With PBE+D3, we obtain for a sheet of MgZnCl4 (P2/m) (1 layer) an IP of 7.90 eV. Calculations on the Ge2 S1 Te1(010) surface (Cm) (6.0 Å film) with PBEsol yield an IP of 5.06 eV.